Computed values

HSEsol gives a sheet of WSSe (remark: doubtful) an ionization potential of 6.24 eV.
r2SCAN+rVV10 gives a sheet of MoSSe (+0.75% uniaxial strain in its plane, at right angles to a shortest lattice vector) (remark: doubtful) an ionization potential of 6.23 eV.
PBEsol predicts that a sheet of CrOCl has an ionization potential of 5.52 eV.
BLYP predicts that an atomically thin sheet of S5 Se1 W3 (remark: doubtful) has an ionization potential of 5.26 eV.
HSE06@PBE gives a sheet of CdSn3O4 (+2% uniaxial strain in its plane, at right angles to a shortest lattice vector) (remark: doubtful) an ionization potential of 5.12 eV.
r2SCAN gives a sheet of NbReS4 (+0.8% biaxial strain in its plane) an ionization potential of 5.87 eV.
HSE06@PBE predicts that a sheet of PbSO4 has an ionization potential of 8.20 eV.
PBEsol gives an atomically thin sheet of Mo1 S6 W2 an ionization potential of 5.78 eV.
r2SCAN gives an atomically thin sheet of Cu2 S4 W1 an ionization potential of 5.85 eV.
PBEsol+D3(BJ) predicts that an atomically thin sheet of As1 Cl1 Mg1 Zn1 (remark: doubtful) has an ionization potential of 5.06 eV.
HSEsol predicts that an atomically thin sheet of Mo1 O6 Te1 (remark: doubtful: this k-mesh is coarse for a metal) has an ionization potential of 9.20 eV.
PBEsol predicts that an atomically thin sheet of Ga1 Se1 has an ionization potential of 5.87 eV.
PBEsol predicts that a sheet of SnS has an ionization potential of 4.45 eV.
PBEsol gives an atomically thin sheet of Ge1 S1 an ionization potential of 4.56 eV.
LDA gives an atomically thin sheet of Cd1 Se2 Sn1 (on the lattice of SnHgSe2) (remark: doubtful) an ionization potential of 5.61 eV.
LDA gives an atomically thin sheet of ordered W0.5Mo0.5S1.5Se0.5 (-0.8% uniaxial strain in its plane, at right angles to a shortest lattice vector) (remark: doubtful) an ionization potential of 6.13 eV.